According to r²SCAN, strontium ye'elimite (Sr4Al6O16S) [I-43m] has a single-crystal elastic constant C11 of 117 GPa, a single-crystal elastic constant C12 of 72.8 GPa and a single-crystal elastic constant C44 of 43.0 GPa.
According to r²SCAN+U, FeSr2O3 [Immm] has a single-crystal elastic constant C11 of 148 GPa, a single-crystal elastic constant C12 of 50.6 GPa, a single-crystal elastic constant C13 of 50.4 GPa, a single-crystal elastic constant C22 of 207 GPa, a single-crystal elastic constant C23 of 101 GPa and a single-crystal elastic constant C33 of 210 GPa.
At the r²SCAN level, Hf5ScSi4 [P4/m] shows a single-crystal elastic constant C16 of -0.8 GPa.
According to r²SCAN, Ni4TiHf2As4 [Pm] has a single-crystal elastic constant C11 of 219 GPa, a single-crystal elastic constant C12 of 103 GPa, a single-crystal elastic constant C13 of 102 GPa, a single-crystal elastic constant C22 of 235 GPa, a single-crystal elastic constant C23 of 114 GPa and a single-crystal elastic constant C33 of 269 GPa.